Calculated properties

Be3CdZn2Se6 in P3m1 by PET-OMat-S (machine-learned potential) → lowest optical phonon at the zone centre (negative if imaginary) 28.88 cm⁻¹, mean lattice thermal conductivity at 300 K 5.321 W/(m K), lattice thermal conductivity across the c axis at 300 K 6.849 W/(m K), lattice thermal conductivity along the c axis at 300 K 2.264 W/(m K), mean lattice thermal conductivity at 300 K with a single isotope of each element 5.646 W/(m K)
trigonal RhAuSn2 in P-3m1, no. 164 by MACE-MPA-0 (machine-learned potential) → shear modulus (Hill average) 28.45 GPa, Young's modulus (Hill average) 77.99 GPa, elastic constant C11 124.2 GPa, elastic constant C12 90.28 GPa, elastic constant C13 71.08 GPa, elastic constant C33 199.4 GPa
monoclinic MgFe2O3 in C2/m, no. 12 by PBEsol+DMFT (remark: not the ground state) → theoretical band gap 3.0 eV
rhombohedral AuNiO2 in R-3m, no. 166 by AM05 → density of states within about 0.4 eV of the Fermi level 0.611 states/eV per atom, spin polarisation near the Fermi level 36.38 %, largest spin moment on one atom 0.555 μB